DFT results

When B2P3 (space group Cm) is calculated with r2SCAN+rVV10, the E_form is -0.37 eV/atom.
When Zn2NiCo2Y (space group P6/mmm, #191) is calculated with r2SCAN, the E_form is -0.20 eV/atom.